| formula | theory | remark | formation energy (against CH4(g), NH3(g) and H2(g)) [eV] |
|---|---|---|---|
| CH₃NC(CH₃)NCH* on Ru(101̄5) | r2SCAN+rVV10//rev-vdW-DF2 | the same calculation in rev-vdW-DF2 missed its lab check | 3.45 |